With rev-vdW-DF2//r²SCAN+rVV10, we obtain for the reaction O-H* + SiH2I2 → O-SiHI2* + H2 at a full inhibitor layer of (dimethylamino)trimethylsilane (bound by SiMe3(NMe2) + H* → SiC3H9* + C2H7N; 2.8 per nm²), less one molecule per cell, on amorphous SiO2 surface with an OH density of 4.1 nm⁻² (1.45 nm² supercell) (remark: not checked against measurements; a higher saddle may lie on the way; an unconfirmed saddle; one patch of a glass that a learned potential made; the slab has a lower form) a transition-state energy referenced to the reactants at infinite separation of 1.40 eV, a reaction barrier from the adsorbed state of 1.88 eV and a ΔE‡ shift of the TS level by the inhibitor (inhibited − uninhibited, best site on each) of 0.70 eV.

Calculations on the reaction Ru(tmm)(CO)3 → Ru(tmm)(CO)2* + CO* (Ru(tmm)(CO)3 = tricarbonyl(trimethylenemethane)ruthenium) at a full inhibitor layer of diethyl sulfide (bound by Et2S → C2H5S* + C2H5*; 2.2 per nm²), less one molecule per cell, on clean (100)-oriented TiN surface (1.78 nm² supercell) with rev-vdW-DF2//r²SCAN+rVV10 (remark: not checked against measurements; from a constrained structure, not a true saddle) yield a transition-state energy referenced to the reactants at infinite separation of -0.30 eV, a reaction barrier from the adsorbed state of 0.59 eV and a ΔE‡ shift of the TS level by the inhibitor (inhibited − uninhibited, best site on each) of 0.00 eV.

With optB88-vdW//r²SCAN+rVV10, we obtain for the reaction Ni(dmap)2 → Ni(dmap)* + dmap* (Ni(dmap)2 = bis(1-dimethylamino-2-propoxo)nickel) on clean (0001) surface of ruthenium (1.57 nm² supercell) (remark: r2SCAN+rVV10 missed its lab check on barriers; the saddle may be that of another motion) a transition-state energy referenced to the reactants at infinite separation of -2.89 eV.

Calculations on the reaction Hf(NMe2)4 → Hf(NMe2)3* + NMe2* (Hf(NMe2)4 = tetrakis(dimethylamido)hafnium) at a full inhibitor layer of tris(dimethylamino)(methyl)silane (bound by SiMe(NMe2)3 → SiC5H15N2* + C2H6N*; 1.3 per nm²) on clean (110) surface of tungsten (1.48 nm² supercell) with optB88-vdW//r²SCAN+rVV10 (remark: not checked against measurements; the inhibitors move aside, over an unknown barrier) yield a transition-state energy referenced to the reactants at infinite separation of 1.87 eV, a reaction barrier from the adsorbed state of 2.95 eV, a ΔE‡ shift of the TS level by the inhibitor (inhibited − uninhibited, best site on each) of 4.84 eV and a reaction energy with the products still adsorbed, referenced to the separated reactants of 1.21 eV.

Calculations on the reaction Hf(NMe2)4 → HfC8H24N4(H)* (in which the surface's O-H bond parts, with what it took from the surface in brackets; Hf(NMe2)4 = tetrakis(dimethylamido)hafnium) at a full inhibitor layer of butyltrihydroxysilane (bound by Si(nBu)(OH)3 + OH* → SiC4H11O3* + H2O; 4.2 per nm²) on amorphous HfO2 surface with an OH density of 6.7 nm⁻² (1.19 nm² supercell) with r²SCAN+rVV10 (remark: not checked against measurements; from a constrained structure, not a true saddle; one patch of a glass that a learned potential made; the reference layer relaxed to a lower form; the top may be a constrained point on the way into the layer) yield a transition-state energy referenced to the reactants at infinite separation of 0.15 eV.

Calculations on the reaction Ir(MeCp)(chd) → C12H14Ir* + H* (by C-H scission; Ir(MeCp)(chd) = (1,3-cyclohexadiene)(methylcyclopentadienyl)iridium) at a full inhibitor layer of aniline (bound by aniline → C6H6N* + ½ H2; 5.4 per nm²), less one molecule per cell, on clean (111) surface of copper (1.48 nm² supercell) with rev-vdW-DF2//r²SCAN+rVV10 (remark: not checked against measurements) yield a transition-state energy referenced to the reactants at infinite separation of 2.44 eV, a reaction barrier from the adsorbed state of 2.99 eV, a ΔE‡ shift of the TS level by the inhibitor (inhibited − uninhibited, best site on each) of 1.95 eV and a reaction energy with the products still adsorbed, referenced to the separated reactants of 2.00 eV.